First-principles data

polar orthorhombic hafnium dioxide (space group #29), La_Hf–Mg_Hf center, charge 0, spin 1/2, about C1 symmetry, nucleus: Hf with 7 O at 2.02 to 2.25 Å, 4.59 Å from the atom with the most spin by HSE06 (remark: the electron may be partly the host's own; the isotropic part lacks core polarization) → smallest-magnitude principal value of the ¹⁷⁷Hf hyperfine tensor 3.37 MHz, ¹⁷⁷Hf HFC principal value Aii (second largest in magnitude) 3.44 MHz, largest-magnitude principal value of the ¹⁷⁷Hf hyperfine tensor 7.36 MHz